Computed values

Formula  Symmetry  System  Functional  Remark  Result
2H-MoTe2  P6_3/mmc, #194  As(Mo) center  r2SCAN+rVV10  -  nearest-neighbour As–Te distance, charge state +1 2.70 Å; Δr(As) from the lattice site, q = +1 0.99 Å; nearest-neighbour As–Te distance, charge state 0 2.69 Å; Δr(As) from the lattice site, q = 0 0.96 Å; nearest-neighbour As–Te distance, charge state -1 2.69 Å; Δr(As) from the lattice site, q = -1 0.94 Å
rhombohedral Sb2Te3  R-3m, #166  As(i) center  DD-RSH-CAM  -  nearest-neighbour As–Te distance, charge state -1 2.56 Å
rhombohedral GeTe  -  As(Ge) center  DD-RSH-CAM  this charge state isn't settled  nearest-neighbour As–Te distance, charge state -1 2.82 Å; Δr(As) from the lattice site, q = -1 0.13 Å